[r2SCAN+rVV10 with HSE06 band edges] P21/m HfTe3(001) on I4/mmm SnF4(001) (remark: this method failed a lab check: a barrier's change between two metals on one substrate): Schottky barrier to the conduction band = 0.0310 eV, Schottky barrier to the valence band = 5.51 eV
[DFT-r2SCAN] tetragonal Ni₃CoSi₈ (P4/mmm): ρ = 4.99 g/cc, formation energy with respect to competing phases = 6 meV/atom, cohesive energy = 5.07 eV/atom, DOS at E_F = 0.14 per eV per atom
[the RPA on formation and cohesion (on r2SCAN's orbitals)] cubic Ti₃MnN₄ (Pm-3m): cohesive energy E_coh from ACFDT-RPA = 5.84 eV/atom
[r2SCAN+rVV10 with HSE06 band edges] cubic rubidium manganese fluoride (100)/cubic potassium manganese fluoride (100) interface: valence band discontinuity ΔE_v (positive if higher in the film) = -0.396 eV, conduction band discontinuity ΔE_c (positive if higher in the film) = 0.0136 eV
[r2SCAN+rVV10] antifluorite sodium oxide (111)/hexagonal sodium phosphide (10-10): work per unit area to separate the interface into two free surfaces = 0.316 J/m2, shortest nearest-neighbor distance across the interface = 2.27 Å, interface dipole potential = -0.286 eV
[r2SCAN+rVV10 with HSE06 band edges] cubic barium fluoride (110)/trigonal magnesium chloride (0001) interface, coincidence cell 2: valence band discontinuity ΔE_v (positive if higher in the film) = 0.767 eV, conduction band discontinuity ΔE_c (positive if higher in the film) = 2.60 eV
[r2SCAN+rVV10] titanium dioxide (112) (I4₁/amd)/cubic gallium phosphide (110), coincidence cell 2: work per unit area to separate the interface into two free surfaces = 0.400 J/m2, shortest nearest-neighbor distance across the interface = 1.86 Å, interface dipole potential = -0.0296 eV
[r2SCAN+rVV10 with HSE06 band edges] tetragonal zinc fluoride (110)/cubic zinc sulfide (110) interface: valence band discontinuity ΔE_v (positive if higher in the film) = -3.17 eV, conduction band discontinuity ΔE_c (positive if higher in the film) = -0.418 eV
[r2SCAN+rVV10 with HSE06 band edges] hexagonal cobalt (10-11) on top of rhombohedral Ba₃As₂O₈ (01-12) (remark: this method failed a lab check: a barrier's change between two metals on one substrate): Schottky barrier to the conduction band = 2.07 eV, Schottky barrier to the valence band = 4.20 eV
[r2SCAN+rVV10] F-43m CuBr(110) on I-42d CuAlSe2(101), fit 2: work per unit area to separate the interface into two free surfaces = 0.457 J/m2, shortest nearest-neighbor distance across the interface = 2.29 Å, interface dipole potential = -0.560 eV
[HSE06 + SOC] GaAs0.5Sb0.5/In0.1875Al0.8125As on GaAs0.6875Sb0.3125(001): conduction band discontinuity ΔE_c (positive if higher in the second layer) = 0.156 eV, valence band discontinuity ΔE_v (positive if higher in the first layer) = 0.936 eV, calculated band gap E_g of the first layer = 0.804 eV, calculated band gap E_g of the second layer = 1.90 eV
[DFT-r2SCAN] monoclinic Hf₂GaBiO₈ (P2): magnetization M = 0.0 μ_B/atom
[r2SCAN with HSE06 band edges] Cr on BeTe(001) (remark: this method failed a lab check: a barrier's change between two contacts on one III–V crystal; this method failed a lab check: a barrier's change between two nitrides or other such compounds on Si or Ge): Schottky barrier to the conduction band = 2.32 eV, Schottky barrier to the valence band = 0.0872 eV
[r2SCAN+rVV10 with HSE06 band edges] Fm-3m LiF(100) on Cmcm AgCuS(110), fit 2: valence band discontinuity ΔE_v (positive if higher in the film) = -5.95 eV, conduction band discontinuity ΔE_c (positive if higher in the film) = 4.77 eV
[DFT-r2SCAN] cubic W₂Ti₄O (Fd-3m): shear modulus G = 63 GPa, Young's modulus = 169 GPa
[r2SCAN+rVV10] bilayer NbCoTe2 (remark: this method failed a lab check: work of separation): energy per unit area required to separate the layers = 0.370 J/m2
[r2SCAN+rVV10] fcc platinum (111)/tetragonal KInTe₂ (110): shortest nearest-neighbor distance across the interface = 2.71 Å, interface dipole potential = 2.95 eV
[HSE06 + SOC] Ga₀.₃₇₅In₀.₆₂₅As/AlSb₀.₈₇₅As₀.₁₂₅ (substrate: GaSb(110)): conduction band discontinuity ΔE_c (positive if higher in the second layer) = 1.49 eV, valence band discontinuity ΔE_v (positive if higher in the first layer) = -0.0333 eV, calculated band gap E_g of the first layer = 0.0594 eV, calculated band gap E_g of the second layer = 1.52 eV
[r2SCAN+rVV10 with HSE06 band edges] P4132 Ta3Al2C(100) on Fm-3m LiCl(100) (remark: this method failed a lab check: a barrier's change between two metals on one substrate): Schottky barrier to the conduction band = 2.91 eV, Schottky barrier to the valence band = 4.99 eV
[r2SCAN+rVV10 with HSE06 band edges] hexagonal titanium (10-10) on top of tetragonal lanthanum oxychloride (001) (remark: this method failed a lab check: a barrier's change between two metals on one substrate): Schottky barrier to the conduction band = 1.09 eV, Schottky barrier to the valence band = 4.51 eV
[r2SCAN+rVV10] cubic strontium sulfide (100)/cubic NbRuSb (100): work per unit area to separate the interface into two free surfaces = 1.40 J/m2, shortest nearest-neighbor distance across the interface = 2.64 Å, interface dipole potential = -1.89 eV
[r2SCAN+rVV10] monoclinic niobium pentoxide (100)/hexagonal molybdenum disulfide (0001): work per unit area to separate the interface into two free surfaces = 0.376 J/m2, shortest nearest-neighbor distance across the interface = 3.00 Å, interface dipole potential = 0.204 eV
[r2SCAN+rVV10] α-W (110)/tetragonal thulium oxyiodide (001): shortest nearest-neighbor distance across the interface = 2.95 Å, interface dipole potential = 1.56 eV
[r2SCAN+rVV10] cubic potassium magnesium fluoride (100)/tetragonal AlInP₂ (100) [zincblende (110)], coincidence cell 4: work per unit area to separate the interface into two free surfaces = 0.517 J/m2, shortest nearest-neighbor distance across the interface = 1.87 Å, interface dipole potential = -0.832 eV